Task: estimate the PBE0-D3(BJ)/SMD//B3LYP-D4 with no outer waters result for the aqueous conversion of [Ru(HO2)(OH)(H2O)4]²⁺ (octahedral, triplet, ligand bound by 1 O, protonated at O) to [Ru(HO2)(OH)(H2O)4]²⁺ (octahedral, singlet, ligand bound by 1 O, protonated at O) (ligand, in any protonation state: peroxide) (remark: not checked against measurements).
Answer: standard Gibbs energy change at 25 °C 11.1 kJ/mol

Task: estimate the ωB97M-V/SMD//B3LYP-D4 with no outer waters result for the aqueous conversion of [Sc(HPO4)(H2O)5]⁺ (pentagonal bipyramidal, singlet, ligand bound by 2 phosphoryl O, protonated at phosphoryl O) to [Sc(H2PO4)(OH)(H2O)5]⁺ (capped trigonal prismatic, singlet, ligand bound by 1 phosphoryl O, protonated at phosphoryl O ×2) (balanced by liquid water; ligand, in any protonation state: phosphate) (remark: not checked against measurements).
Answer: standard Gibbs energy change at 25 °C 15.1 kJ/mol

Task: estimate the LC-ωPBE-D3(BJ)/SMD//B3LYP-D4 with no outer waters result for the aqueous conversion of [In(C2H7O7P2)(H2O)4]²⁺ (octahedral, singlet, ligand bound by 2 phosphoryl O, protonated at alcohol O and phosphoryl O ×3) to [In(C2H7O7P2)(H2O)6]²⁺ (pentagonal bipyramidal, singlet, ligand bound by 1 phosphoryl O, protonated at alcohol O and phosphoryl O ×3) (balanced by liquid water; ligand, in any protonation state: 1-hydroxyethane-1,1-diphosphonate) (remark: not checked against measurements).
Answer: standard Gibbs energy change at 25 °C 43.8 kJ/mol

Q: What does r2SCAN-D4/SMD//B3LYP-D4 with no outer waters give for the aqueous conversion of [Ce(HO2)(H2O)6]²⁺ (distorted square antiprismatic, doublet, ligand bound by 1 O and 1 OH, protonated at coordinated O) to [Ce(HO2)(H2O)7]²⁺ (capped square antiprismatic, doublet, ligand bound by 1 O and 1 OH, protonated at coordinated O) (balanced by liquid water; ligand, in any protonation state: peroxide) (remark: not checked against measurements; Ce's f orbital was held fixed, which can move it by several kJ/mol)?
A: The standard Gibbs energy change at 25 °C is -1.3 kJ/mol.